First-principles data

crystal  case  theory  remark  result
gaseous MoF3Cl3⁻  doublet, anion of: trichlorotrifluoromolybdenum  ωB97X-D3(BJ)  -  shortest centre–ligand Mo–F bond distance 1.834 Å; maximum centre-to-ligand Mo–F distance 1.889 Å; centre-to-ligand Mo–Cl distance 2.343 Å; min ∠Cl-Mo-Cl 91 deg; widest angle at molybdenum between two Mo–Cl bonds 178 deg; narrowest Cl–Mo–F angle 89 deg
gaseous MoF5(SMe)  name: pentafluoro(methanethiolato)molybdenum  ωB97X-D3(BJ)  -  shortest centre–ligand Mo–F bond distance 1.825 Å; maximum centre-to-ligand Mo–F distance 1.850 Å; R_Mo–S 2.292 Å; min ∠F-Mo-F 84 deg; widest angle at molybdenum between two Mo–F bonds 164 deg; narrowest F–Mo–S angle 81 deg
gaseous MoF5(NCO)⁻  doublet, anion of: pentafluoro(isocyanato)molybdenum  ωB97X-D3(BJ)  a structure keeps a stray imaginary mode  shortest centre–ligand Mo–F bond distance 1.875 Å; maximum centre-to-ligand Mo–F distance 1.892 Å; R_Mo–N 2.025 Å; min ∠F-Mo-F 87 deg; widest angle at molybdenum between two Mo–F bonds 180 deg; narrowest F–Mo–N angle 90 deg
gaseous MoF3Cl2⁻  triplet, anion of: dichlorotrifluoromolybdenum  ωB97X-D3(BJ)  -  shortest centre–ligand Mo–F bond distance 1.858 Å; maximum centre-to-ligand Mo–F distance 1.956 Å; shortest centre–ligand Mo–Cl bond distance 2.283 Å; maximum centre-to-ligand Mo–Cl distance 2.405 Å; bond angle ∠(Cl–Mo–Cl) 92 deg; narrowest Cl–Mo–F angle 90 deg
gaseous MoF4(NH2)  name: amidotetrafluoromolybdenum  ωB97X-D3(BJ)  -  shortest centre–ligand Mo–F bond distance 1.823 Å; maximum centre-to-ligand Mo–F distance 1.881 Å; R_Mo–N 1.859 Å; min ∠F-Mo-F 90 deg; widest angle at molybdenum between two Mo–F bonds 178 deg; narrowest F–Mo–N angle 89 deg